Within r2SCAN+SOC, cubic Pt [Fm$\bar{3}$m] is found to have an average DOS within approximately ±0.2 eV of the Fermi level of 1.568 states/eV per atom and a Fermi-surface average of v$_F$ of 4.091 10⁵ m/s.
The (11-20) surface of TaGe2Sb [R3m] (7.3 Å film) was studied in GGA-PBEsol, where its average DOS within approximately ±0.2 eV of the Fermi level equals 0.434 states/eV per atom.
CsCl-type ScRu(110) surface (thickness t = 4.5 Å) was studied in DFT-LDA, where its average DOS within approximately ±0.2 eV of the Fermi level equals 1.647 states/eV per atom.
Within r²SCAN, cubic NiAsSe(001) surface [P2$_1$3] (thickness t = 5.9 Å) is found to have an average DOS within approximately ±0.2 eV of the Fermi level of 0.804 states/eV per atom.
A (110) film of CoGa (about 12 Å thick, with Al for the outermost Ga) was studied in GGA-PBE, where its average DOS within approximately ±0.2 eV of the Fermi level equals 0.606 states/eV per atom.
rhombohedral WTiC$_2$ [R$\bar{3}$m] was studied in r²SCAN, where its average DOS within approximately ±0.2 eV of the Fermi level equals 0.302 states/eV per atom and its Fermi-surface average of v$_F$ equals 6.019 10⁵ m/s.
hcp Ru(0001) surface [P6$_3$/mmc] (thickness t = 6.4 Å) was studied in GGA-PBE, where its average DOS within approximately ±0.2 eV of the Fermi level equals 0.961 states/eV per atom.
monoclinic Ta$_2$PdS$_6$ [C2/m] was studied in DFT-LDA (remark: doubtful: the k-mesh, or the interpolation on it, may be too coarse), where its average DOS within approximately ±0.2 eV of the Fermi level equals 0.148 states/eV per atom.